DFT results

| Compound | Symmetry | System | Method | Static dielectric constant | lab value |
|---|---|---|---|---|---|
| rhombohedral potassium niobate | - | (0001) plane strained biaxially by -2% | PBEsol | 53 | unstrained KNbO3 (Amm2): static permittivity 1000 (component relevant to r42) |
| Al2 Ga1 N3 | I-4m2, no. 119 | uniaxially strained by -4.5% along [001], zero transverse strain | PBEsol | 9 | - |